| compound | space group | system | functional | remark | result |
|---|---|---|---|---|---|
| CaSc$_2$Pd$_9$ | #123 | - | r2SCAN | - | mean Bader atomic volume of calcium 11.3 Å³; mean Bader atomic volume of scandium 9.9 Å³; mean Bader atomic volume of palladium 18.1 Å³ |
| Mn$_3$RhS$_6$ | #148 | - | r2SCAN | - | E$_f$ -0.77 eV/atom |
| TbIr2Si2 | P4/nmm | 193Ir Mössbauer spectrum | r2SCAN | - | average Mössbauer isomer shift (IS) referenced to iridium metal 0.72 mm/s |
| KCuCrCl$_6$ | #5 | - | HSE06 | - | computed bandgap 2.83 eV |
| GdNbO4 | P2/c | - | r2SCAN | - | m$_e$* 2.40 m0 |
| NiCu$_2$Al$_3$ | #65 | - | r2SCAN | - | first-neighbor distance r(Ni–Al) 2.46 Å; Cu–Cu nearest-neighbor distance 2.49 Å |
| ZrPtZn$_2$ | #216 | - | r2SCAN | - | E$_f$ -0.66 eV/atom |
| La$_2$Pd$_3$AuGa$_4$ | #115 | - | r2SCAN | - | mean Bader atomic volume of lanthanum 22.1 Å³; mean Bader atomic volume of palladium 22.1 Å³; mean Bader atomic volume of gold 23.8 Å³; mean Bader atomic volume of gallium 16.2 Å³ |
| Cs$_2$Be$_2$AsP | #8 | - | r²SCAN+rVV10 | - | Cs 5p orbital occupancy per atom 5.9; normalized first moment of the occupied Cs 5p projected density of states about the VBM -9.17 eV; As 4s orbital occupancy per atom 1.4; normalized first moment of the occupied As 4s projected density of states about the VBM -9.72 eV; As 4p orbital occupancy per atom 4.0; normalized first moment of the occupied As 4p projected density of states about the VBM -1.69 eV |
| BaAg2GaGe | P4/nmm | - | r2SCAN | - | density of states at the Fermi level 0.50 per eV per atom |
| LaRh$_2$As$_2$ | #129 | - | r2SCAN | - | largest sphere-integrated spin magnetisation 0.35 μB |
| KCaCl3 | Pm-3m | - | r²SCAN+rVV10 | - | principal component of the electric field gradient at the potassium site 0.00 ×10²¹ V/m²; principal component of the electric field gradient at the calcium site 0.00 ×10²¹ V/m²; principal component of the electric field gradient at the chlorine site 2.13 ×10²¹ V/m²; asymmetry parameter η of the Cl EFG tensor 0.00; unsigned quadrupole coupling constant (QCC) of Cl 4.21 MHz; highest NQR transition frequency for Cl 2.10 MHz |
| Ca$_4$Pd$_7$Au$_6$ | #229 | - | r2SCAN | - | volume per atom 19.0 Å3/atom |
| YNiGe$_3$ | #65 | - | r2SCAN | - | Y 4d projected DOS at the Fermi level (states/eV per Y atom) 0.42; Ni 3d projected DOS at the Fermi level (states/eV per Ni atom) 0.28; Ge 4s projected DOS at the Fermi level (states/eV per Ge atom) 0.022; Ge 4p projected DOS at the Fermi level (states/eV per Ge atom) 0.15 |
| Nb$_3$Ru$_2$Au | #123 | - | r2SCAN | metallic, and in good metals electrons carry most of the heat | B/G 2.94; v$_l$ 5.25 km/s; speed of sound (transverse waves) 2.54 km/s; average speed of sound 2.86 km/s; θ$_D$ 334 K; minimum phonon thermal conductivity 0.89 W m-1 K-1 |
| MnFeSe2 | P-4m2 | - | r²SCAN+rVV10 | - | B/G 1.45; v$_l$ 3.03 km/s; speed of sound (transverse waves) 1.82 km/s; average speed of sound 2.01 km/s; θ$_D$ 214 K; minimum phonon thermal conductivity 0.47 W m-1 K-1 |
| Ba6Mg7H26 | Immm | - | r²SCAN with spin–orbit coupling | - | SOC-corrected r2SCAN band gap 3.55 eV |
| Ba3Ga5 | P63/mmc | - | r2SCAN | - | density of states at the Fermi level 0.37 per eV per atom |
| SrIrPdGaSn | #129 | - | r2SCAN | - | mean Bader effective charge Q$_B$ of Sr 1.42 e; mean Bader effective charge Q$_B$ of Ir -1.02 e; mean Bader effective charge Q$_B$ of Pd -0.99 e; mean Bader effective charge Q$_B$ of Ga 0.37 e; mean Bader effective charge Q$_B$ of Sn 0.21 e |
| Y6Si2TeS3 | C2/m | - | r2SCAN | - | mean Bader effective charge Q$_B$ of Y 1.74 e; mean Bader effective charge Q$_B$ of Si -2.13 e; mean Bader effective charge Q$_B$ of Te -1.43 e; mean Bader effective charge Q$_B$ of S -1.59 e |
| InAsF$_6$ | #148 | - | HSE06 | - | computed bandgap 4.78 eV |
| SrCaMg4Pt2 | Amm2 | - | r2SCAN | - | incompressibility 47 GPa |
| Y6MnAs2 | P-62m | - | r²SCAN+rVV10 | - | bulk resistivity times mean free path along the axis where the product is largest 84.6 ×10⁻¹⁶ Ω m²; degree of spin polarization of the current 33 % |
| PtCuAl | #12 | - | r2SCAN | - | R at λ = 450 nm 48 %; R at λ = 550 nm 51 %; R at λ = 633 nm 65 %; R at λ = 650 nm 67 % |